* W<sub>2</sub>Rh<sub>3</sub>Zn (P4/mmm, No. 123), (110)-oriented surface, 5.9 Å film: r2SCAN meta-GGA density of states within about 0.2 eV of the Fermi level 0.750 states/eV per atom
* Rh<sub>4</sub>NiSi<sub>2</sub> (R-3m, No. 166), neutral V<sub>Rh</sub> center (5-fold site), 28-atom cell: HSE12s (remark: doubtful: the cells may be in different spin or electronic states, so their differences needn't come from the stated change) density of states within about 0.4 eV of the Fermi level 0.444 states/eV per atom
* YMn₂B₂ (I4/mmm, #139): r2SCAN meta-GGA net moment 0.67 μB/atom
* CaCoNiSi<sub>2</sub> (I-4m2, No. 119), (100)-oriented surface, 7.7 Å film: optB86b-vdW (remark: doubtful: the cells may differ in a second way, such as a distortion that only some of them made, so their differences needn't come from the stated change) density of states within about 0.2 eV of the Fermi level 0.645 states/eV per atom
* sodium peroxide (Cmce, No. 64), (110)-oriented surface, 8.6 Å film: PBEsol+D3 (remark: doubtful: it includes the strain energy of another functional's geometry) surface energy 0.85 J/m2
* ordered AgTe<sub>0.5</sub>S<sub>0.5</sub> (Cmc2<sub>1</sub>, No. 36): DFT-LDA density of states within about 0.4 eV of the Fermi level 0.162 states/eV per atom
* SrCa<sub>2</sub>Ga<sub>2</sub> (I4/mmm, No. 139), (100)-oriented surface, 9.7 Å film: r2SCAN meta-GGA density of states within about 0.2 eV of the Fermi level 0.751 states/eV per atom
* Ga<sub>5</sub>AlN<sub>5</sub>As (Cm, No. 8): r2SCAN meta-GGA lattice constant a 12.22 Å, lattice constant b 3.306 Å, lattice constant c 7.908 Å
* LaPtAlSi<sub>2</sub> (I4mm, No. 107), (100)-oriented surface, 13.0 Å film: rev-vdW-DF2 work function 4.05 eV
* TiNbSi (P-62m, No. 189), (10-10)-oriented surface, 5.9 Å film: HSE06 hybrid DFT (remark: doubtful: it includes the strain energy of another functional's geometry) surface energy 2.80 J/m2
* TiRh<sub>3</sub> (P6<sub>3</sub>/mmc, No. 194), (0001)-oriented surface, 10.8 Å film: HSE06 hybrid DFT work function 4.45 eV
* Ag<sub>2</sub>Cu<sub>5</sub> (R-3m, No. 166), (11-20)-oriented surface, 5.3 Å film: HSE06 hybrid DFT (remark: doubtful: it includes the strain energy of another functional's geometry) surface energy 1.15 J/m2